At the r2SCAN level, a neutral Ag monovacancy (VAg) in Ag2S (silver sulfide) [Cmcm] (under silver-rich conditions) shows a defect formation energy of 0.9 eV.

At the r2SCAN+U level, a neutral O monovacancy (VO) in Ba2MnO3 [C2/c] (under oxygen-rich conditions) shows a defect formation energy of 5.2 eV.

According to r2SCAN+U, a neutral O monovacancy (v_O) in PbVO3 [P4mm] (under oxygen-rich conditions) has a defect formation energy of 4.5 eV.

At the r2SCAN level, a neutral B monovacancy (VB) in LiAl3B2O8 [P2_1/c] (under boron-rich conditions) shows a defect formation energy of 10.4 eV.

At the r2SCAN level, a neutral Ag monovacancy (VAg) in AgCuS (silver copper sulfide) [Cmcm] (under silver-rich conditions) shows a defect formation energy of -0.3 eV.

At the r2SCAN level, a neutral N monovacancy (VN) in KLaBe4N4 [P4/nbm] (under nitrogen-rich conditions) shows a defect formation energy of 4.7 eV.

At the r2SCAN level, a neutral Cd monovacancy (VCd) in KLiCdO2 [C2/m] (under cadmium-rich conditions) shows a defect formation energy of 4.2 eV.

According to r2SCAN, a neutral O monovacancy (VO) in Ruddlesden-Popper barium orthostannate (under oxygen-rich conditions) has a defect formation energy of 4.8 eV.

According to r2SCAN+rVV10, a neutral Se monovacancy (VSe) in AgNbSe3 [Cmcm] (under selenium-rich conditions) has a defect formation energy of 1.6 eV.

According to r2SCAN, a neutral N monovacancy (VN) in β-ditantalum nitride (under nitrogen-rich conditions) has a defect formation energy of 3.4 eV.

At the r2SCAN level, a neutral Ca monovacancy (VCa) in calcium ferrite-type CaAl2O4 [Pnma] (under calcium-rich conditions) shows a defect formation energy of 8.5 eV.

At the r2SCAN level, a neutral O monovacancy (VO) in RbCoO2 [I-42d] (under oxygen-rich conditions) shows a defect formation energy of 2.8 eV.